First-principles data

Calculations on Ni3Fe in R-3m, rhombohedral (+2% uniaxial deformation along [11-20]) with MACE-MPA-0 (machine-learned potential) yield an energy relative to the unstrained cell of 2.797 meV/atom and a uniaxial stress, positive in tension of 3.821 GPa.
Calculations on L12 NbCo3 in Pm-3m with CHGNet 0.3.0 (machine-learned potential) yield a shear modulus (Hill average) of 61.34 GPa, a Young's modulus (Hill average) of 167.8 GPa, an elastic constant C11 of 255.1 GPa, an elastic constant C12 of 189.4 GPa, an elastic constant C44 of 93.11 GPa and a Poisson's ratio (Hill average) of 0.368.
With DFT (PBE), we obtain for HfTiTaN3 in P3m1, trigonal a density of states within about 0.2 eV of the Fermi level of 0.391 states/eV per atom.
Calculations on a freestanding sheet of MoTe2 (ΔL/L0 = +1.6% along the in-plane direction orthogonal to a shortest lattice vector, other dimensions clamped) with CHGNet 0.3.0+D3(BJ) (machine-learned potential) yield an energy relative to the unstrained cell of 1.915 meV/atom and a uniaxial stress, positive in tension of 1.063 N/m.
Calculations on SbB2As3 in P-3m1, trigonal with PBE+D3(BJ) yield a formation energy of 0.23 eV/atom.
Calculations on Ni3Sn3Sb in Cm (+1.5% biaxial strain in the (100) plane, other dimensions held) with vdW-DF-C09 yield a calculated band gap of 0.00 eV.
Experiment gives unstrained BaTiO3 (perovskite, P4mm) a band gap of 3.3 eV (approximate). With PBE+U, we obtain for tetragonal BaTiO3 in P4mm (-1.5% biaxial strain in the (100) plane) a calculated band gap of 2.21 eV.
With DFT (r2SCAN), we obtain for LiC in F-43m (remark: doubtful: it includes the strain energy of another functional's geometry) an energy relative to the Immm structure of 2676 meV/atom.